DFT results

At the DFT (r2SCAN) level, Ag4Mg2Sr3 (space group C2/m) shows a density of states at the Fermi level of 0.51 per eV per atom.